Crystal  System  Functional  Remark  Result
fluorinated alpha-Al2O3(0001), 15.3 F/nm²  reaction AlBr* + F* + SiBr4(g) → AlBr2* + SiFBr3(g) at a top Al atom (originally bonded to 3 O and 3 F), periodic surface cell, 1.37 nm² in area  r²SCAN+rVV10  not checked against measurements; a state may be metastable  ligand uptake energy (negative = exothermic) 1.26 eV
surface reaction CF2CO_ads → CFCO_ads + F_ads on single-crystal Ru(0001)  -  r²SCAN+rVV10//rev-vdW-DF2  the same calculation in rev-vdW-DF2 missed its lab check  transition-state energy relative to the adsorbed reactant 0.42 eV; transition-state energy relative to the gas-phase reactant -3.33 eV
silicon (space group Fd-3m) substitutionally doped with boron to 3.9×10²⁰ atoms/cm³ (0.781 atomic percent)  neutral dopants on a regular lattice, r2SCAN cell of the dopant-free crystal  DFT (r2SCAN)  not checked against measurements  calculated strain-only band gap change ΔE_g on doping -0.012 eV
gas-phase reaction InH2(NHtBu) → InH2(NH2) + Me2C=CH2  -  r²SCAN-D4//PBE0-D3(BJ)  not checked against measurements  reaction enthalpy ΔH_r at T = 298 K 61.6 kJ mol⁻¹
the reaction CH3CH(CH2)NC(CH2)NC(CH3)CH3* → CH3CH(CH2)NC(CH2)N* + CH3CCH3* on Ni/Si-terminated NiSi(111)  -  rev-vdW-DF2  not checked against measurements; the surface itself rearranges  reaction energy with each species adsorbed separately -0.35 eV
adsorbate-free Cu(111) surface  ordered monolayer of C6H6O (R-OH → RO* + ½ H2, R = phenyl)  optB88-vdW on rev-vdW-DF2 geometries  not checked against measurements; a small difference, which magnifies errors  incremental reaction energy per added molecule (3.64 → 4.55 nm⁻², negative if exothermic) -1.1 eV; incremental reaction energy per added molecule (4.55 → 5.21 nm⁻², negative if exothermic) 0.6 eV
gaseous ZrH4  name: zirconium tetrahydride  ωB97M-V//ωB97X-D3(BJ)  -  H(1s) character of the hole left by vertical ionisation 63 %; Zr(4d) character of the hole left by vertical ionisation 32 %; root-mean-square (RMS) radius of the orbital from which the electron is removed in vertical ionization 1.8 Å
the reaction cyclo[CH(O)CHCHCHCHCH]* + O* → cyclo[CCHCH(O)CHCHCH]* + OH* on Rh(211)  -  harmonic transition-state theory on optB88-vdW//rev-vdW-DF2  the same calculation in rev-vdW-DF2 missed its lab check on barriers  log10 k_b (s⁻¹ per site, unit coverages) at 300 °C 6.5
wurtzite AlN with 8.33% Gd on the cation sublattice  (0001) film, in-plane biaxial strain -2%, a single quasi-random Al44Gd4N48 configuration  DFT-PBEsol  the same calculation in r2SCAN+rVV10 missed its lab check  kt² 4.8 %
In-Ga-O in the amorphous phase (In:Ga at. ratio 1:5)  Ga atom (bonded to 5 O; to 6 O without the defect; 3.72 Å from the defect) at interstitial H (charge -1; as H on metal; nearest metals Ga at 1.5 Å, Ga at 2.5 Å, In at 2.5 Å, Ga at 3.0 Å and Ga at 3.2 Å)  DFT (r2SCAN)  such values missed their lab check; a learned potential made the glass; usually not the lowest form at this charge; includes a lasting rearrangement of the glass  ⁷¹Ga C_Q -9.6 MHz; η_Q 0.81
AlI3 adsorbed on the Mo(111) surface  -  detailed balance with unit sticking on r²SCAN+rVV10//rev-vdW-DF2  the same calculation in rev-vdW-DF2 missed its lab check on binding energies  log10(k_d/s⁻¹) for desorption at 200 °C -36.2; log10(k_d/s⁻¹) for desorption at 300 °C -26.9; log10(k_d/s⁻¹) for desorption at 400 °C -20.4
amorphous-phase InGaZnO4  O atom (bonded to 1 In, 1 Ga and 2 Zn; 3.23 Å from the defect) at interstitial H (charge +1; as a hydroxyl; nearest metals Ga at 2.4 Å, Ga at 2.6 Å, In at 2.7 Å, In at 2.8 Å and In at 2.8 Å)  DFT (r2SCAN)  not checked against measurements; a learned potential made the glass; without the cell's charged background, about 0.2 eV higher per unit of positive charge; with the core hole its sign may differ  ΔE_B(O 1s, initial state) with respect to the pristine-film O average -0.07 eV; ΔE_B(O 1s, initial state) with respect to the same site in the defect-free cell 0.11 eV
gaseous CH3  name: methyl radical  PBE0-D3(BJ)//ωB97X-D3(BJ)  not checked against measurements  ionisation energy (vertical) 9.96 eV; anion vertical detachment energy 0.26 eV
CoCp(CO)2 adsorbed on fluorinated monoclinic HfO2(001), with 7.6 bridging F per nm²  coverage 0.95 per nm², intact  r²SCAN+rVV10  one of several forms of this termination; the surface is metastable, as it has a lower form  net charge of the adsorbed species by Bader partitioning 0.06 e; ΔE_vac on adsorption -1.44 eV
N2O on the Si(100)-(2×1):H surface, one H on every dimer atom  undissociated, 0.85 molecules/nm²  rev-vdW-DF2//r²SCAN+rVV10  not checked against measurements; at best metastable, as a reacted form is lower in r2SCAN+rVV10  binding energy to the surface (negative if bound) -0.15 eV
two-atom system of uncharged H and Te in free space  lowest potential curve found, separated-atom asymptote set to zero  scalar-relativistic Hartree-Fock  not checked against measurements  interaction energy ΔE_int at 0.6 Å 74.73 eV; interaction energy ΔE_int at 0.7 Å 46.38 eV; interaction energy ΔE_int at 0.8 Å 28.75 eV; interaction energy ΔE_int at 0.9 Å 17.31 eV; interaction energy ΔE_int at 1 Å 9.834 eV; interaction energy ΔE_int at 1.1 Å 5.002 eV